Compound	Space group	Theory	Remark	ΔEf [eV atom⁻¹]
orthorhombic Pd₃V₄Ti₂	Fmm2, No. 42	DFT-PBEsol	-	-0.16
Nb2WMo2S10	Cm	rVV10	-	-1.03
tetragonal BiZr₈	I4/mmm, No. 139	DFT-PBEsol	-	-0.13
orthorhombic PdLaMg₂	Cmcm, No. 63	DFT (LDA)	doubtful: it includes the strain energy of another functional's geometry	-0.50
orthorhombic AlZn₃Ba₄	Pmm2, No. 25	PET-OMat-S (machine-learned potential)	-	-0.16
rhombohedral GaCu₂PtSc₄	R3̄m, No. 166	DFT-HSE06	doubtful: it includes the strain energy of another functional's geometry	-0.72
triclinic ordered Mg₀.₂₅Cd₀.₇₅Te₀.₁₂₅S₀.₁₂₅Se₀.₇₅	P1, No. 1	MACE-MPA-0 (machine-learned potential)	-	-0.76
monoclinic ordered BaMg₀.₅Zn₀.₅Ge	C2/m, No. 12	rev-vdW-DF2	doubtful: it includes the strain energy of another functional's geometry	-0.50
orthorhombic BiWSc₂O₈	Cmmm, No. 65	DFT-HSE06	doubtful: it includes the strain energy of another functional's geometry	-2.45
orthorhombic Cd₃PbSSe₃	Pmm2, No. 25	MS2	doubtful: it includes the strain energy of another functional's geometry	-0.48
Hf5Zr2N2	C2/m	PET-OMat-S (machine-learned potential)	-	-0.81
tetragonal ordered Hf₀.₅Ti₀.₅MnCu₄Ga₂	I4/mmm, No. 139	DFT-r2SCAN	-	-0.20